According to MACE-MPA-0 (machine-learned potential), Pb2HfTiO6 (P4mm) has a frequency of the lowest Γ-point optical mode (negative values denote imaginary frequencies) of -92.90 cm-1. At the r2SCAN level, an isolated sheet of MoO3 (-0.5% uniaxial strain in its plane, at right angles to a shortest lattice vector) shows an E_vac − E_CBM of 6.75 eV. At the PBE level, cubic CsSnBr3 (Pm-3m) (-1% uniaxial strain along [110]) shows a density ρ of 3.963 g/cm3, a mean nearest-neighbour distance of 3.189 Å, a smallest first-neighbour distance of cesium of 4.137 Å, a maximum distance from Cs to its first-shell neighbors of 4.207 Å and a ⟨ε_⊥⟩ of 0.362 %. According to GFN1-xTB (tight binding), CuPt-ordered Ga2PAs (R3m) has a frequency of the lowest Γ-point optical mode (negative values denote imaginary frequencies) of 58.85 cm-1. At the rSCAN level, La2YLuO6 (P3m1) (+1.5% uniaxial strain along [11-20]) shows a calculated E_g^dir of 3.994 eV. According to PBEsol, Cs2SnCdCl6 (P4/mmm) (at 8 GPa) has a mean atomic volume of 25.8 Å3/atom. At the SevenNet-l3i5 (machine-learned potential) level, Bi2MnFeO6 (R3) shows a mean atomic volume of 13.0 Å3/atom. At the PBE level, TaPtAl2 (I4/mmm) shows a D(E) averaged from about 0.2 eV below to about 0.2 eV above E_F of 0.589 states/eV per atom and an average band velocity magnitude at E_F of 3.446 10⁵ m/s. At the PET-OMat-S (machine-learned potential) level, FeBC (P6_3mc) shows a polycrystalline shear modulus in the Voigt-Reuss-Hill approximation of 113.3 GPa, a VRH Young's modulus of 272.6 GPa, an elastic modulus C11 of 553.3 GPa, an elastic modulus C12 of 155.7 GPa, an elastic modulus C13 of -0.95 GPa and an elastic modulus C33 of 199.0 GPa. At the GFN1-xTB (tight binding) level, BN (F-43m) (at 4.5 GPa) shows a calculated band gap E_g of 9.89 eV. Measurements on BN (zincblende, F-43m) at ambient pressure find a band gap of 6.36 eV (298 K). According to PBE, CdMg3S2Se2 (Cmm2) (+1.5% biaxial strain in the (001) plane) has a mean atomic volume of 26.1 Å3/atom. At the PBE level, Mo2FeB2 (P4/mbm) shows a magnetic moment of 0.37 μ_B/atom.